r2SCAN+rVV10 gives InAl4P5 in I-4 a m*_DOS,e of 0.62 m0, a m*e along the lightest axis of 0.33 m0, a largest principal value of the conduction-band effective mass tensor of 0.42 m0, an energy of the next band above the CBM at the same k-point, relative to the CBM of 0.69 eV, a hole DOS mass of 2.23 m0 and a minimum eigenvalue of the hole effective-mass tensor of 0.60 m0. r2SCAN gives BaCdGeS4 in #82 a m*_DOS,e of 0.54 m0, a m*e along the lightest axis of 0.45 m0, a largest principal value of the conduction-band effective mass tensor of 0.62 m0, an energy of the next band above the CBM at the same k-point, relative to the CBM of 1.85 eV, a hole DOS mass of 1.01 m0 and a minimum eigenvalue of the hole effective-mass tensor of 0.97 m0. r2SCAN gives F4K3Tl in #42 a m*_DOS,e of 2.96 m0, a m*e along the lightest axis of 0.71 m0, a largest principal value of the conduction-band effective mass tensor of 2.35 m0, an energy of the next band above the CBM at the same k-point, relative to the CBM of 0.73 eV, a hole DOS mass of 2.01 m0 and a minimum eigenvalue of the hole effective-mass tensor of 0.57 m0. r2SCAN gives AgCl2Rb in #63 a m*_DOS,e of 0.433 m0, a m*e along the lightest axis of 0.395 m0, a largest principal value of the conduction-band effective mass tensor of 0.476 m0, an energy of the next band above the CBM at the same k-point, relative to the CBM of 2.09 eV, a hole DOS mass of 2.981 m0 and a minimum eigenvalue of the hole effective-mass tensor of 1.054 m0.